With SevenNet-l3i5 (machine-learned potential), we obtain for LaNi2Sn (space group R-3m) (remark: without LO-TO splitting) a highest Γ-point phonon frequency of 200 cm-1.

With HSE12, we obtain for β-MoGe2 (space group I4/mmm) (remark: without LO-TO splitting) a highest Γ-point phonon frequency of 285 cm-1.

Calculations on Sc2In2O (space group R-3m) with DFT-PBEsol (remark: without LO-TO splitting) yield a highest Γ-point phonon frequency of 435 cm-1.

Calculations on ordered Mg0.25Hg0.5Zn0.25Te (space group P3m1) (under +1.12% shear between [11-20] and [0001]) with PET-OMat-S (machine-learned potential) (remark: without LO-TO splitting) yield a highest Γ-point phonon frequency of 248 cm-1.